First-principles data

formula & symmetry & system & theory & remark & highest optical phonon frequency at Γ [1/cm] \\
\hline
AcRhH$_6$ & R$\bar{3}$m, rhombohedral & biaxially strained by -2% in the (0001) plane & r2SCAN & without LO-TO splitting & 2012 \\
hcp Fe & - & sheared by +2.25% between the [0001] and [1$\bar{1}$00] axes & PET-OMat-S (machine-learned potential) & without LO-TO splitting & 301 \\